formula; space group; theory; result
Bi4CeTh3; Cmmm, orthorhombic; r2SCAN+rVV10; "mean atoms-in-molecules (AIM) basin volume for Ce 24.0 Å^3; mean atoms-in-molecules (AIM) basin volume for Th 26.8 Å^3; mean atoms-in-molecules (AIM) basin volume for Bi 41.9 Å^3"
B4Mo2Ta; Immm, orthorhombic; DFT-r2SCAN; "mean atoms-in-molecules (AIM) basin volume for Ta 10.9 Å^3; mean atoms-in-molecules (AIM) basin volume for Mo 12.8 Å^3; mean atoms-in-molecules (AIM) basin volume for B 8.0 Å^3"
AlLa14Y; P4/mmm, tetragonal; DFT-r2SCAN; "mean atoms-in-molecules (AIM) basin volume for La 35.2 Å^3; mean atoms-in-molecules (AIM) basin volume for Y 30.8 Å^3; mean atoms-in-molecules (AIM) basin volume for Al 35.7 Å^3"
Sb3Y5; P6_3/mcm, hexagonal; r2SCAN+rVV10; "mean atoms-in-molecules (AIM) basin volume for Y 20.0 Å^3; mean atoms-in-molecules (AIM) basin volume for Sb 39.5 Å^3"
AgBa2BiO6; Fm-3m, cubic; DFT-r2SCAN; "mean atoms-in-molecules (AIM) basin volume for Ag 11.9 Å^3; mean atoms-in-molecules (AIM) basin volume for Ba 22.8 Å^3; mean atoms-in-molecules (AIM) basin volume for Bi 12.3 Å^3; mean atoms-in-molecules (AIM) basin volume for O 13.3 Å^3"
Au2Cs3; Pnma, orthorhombic; DFT-r2SCAN; "mean atoms-in-molecules (AIM) basin volume for Cs 45.3 Å^3; mean atoms-in-molecules (AIM) basin volume for Au 53.4 Å^3"
GeIn4MgSe8; R3m, rhombohedral; r2SCAN+rVV10; "mean atoms-in-molecules (AIM) basin volume for Mg 7.1 Å^3; mean atoms-in-molecules (AIM) basin volume for In 18.1 Å^3; mean atoms-in-molecules (AIM) basin volume for Ge 17.0 Å^3; mean atoms-in-molecules (AIM) basin volume for Se 33.5 Å^3"
OSeZn2; I-42d, tetragonal; DFT-r2SCAN; "mean atoms-in-molecules (AIM) basin volume for Zn 12.3 Å^3; mean atoms-in-molecules (AIM) basin volume for O 13.6 Å^3; mean atoms-in-molecules (AIM) basin volume for Se 27.5 Å^3"
Sr3Au2Al9; Immm; DFT-r2SCAN; "mean atoms-in-molecules (AIM) basin volume for Sr 18.6 Å^3; mean atoms-in-molecules (AIM) basin volume for Au 33.3 Å^3; mean atoms-in-molecules (AIM) basin volume for Al 19.7 Å^3"
Ga2Sc13; P-1, triclinic; DFT-r2SCAN; "mean atoms-in-molecules (AIM) basin volume for Sc 20.7 Å^3; mean atoms-in-molecules (AIM) basin volume for Ga 36.1 Å^3"
Ba5LaTe6; C2/m, monoclinic; r2SCAN+rVV10; "mean atoms-in-molecules (AIM) basin volume for Ba 29.6 Å^3; mean atoms-in-molecules (AIM) basin volume for La 25.4 Å^3; mean atoms-in-molecules (AIM) basin volume for Te 53.1 Å^3"
Br5Cl2Mn2Rb3; I4/mmm, tetragonal; r2SCAN+U+rVV10; "mean atoms-in-molecules (AIM) basin volume for Rb 29.3 Å^3; mean atoms-in-molecules (AIM) basin volume for Mn 11.8 Å^3; mean atoms-in-molecules (AIM) basin volume for Br 35.4 Å^3; mean atoms-in-molecules (AIM) basin volume for Cl 38.4 Å^3"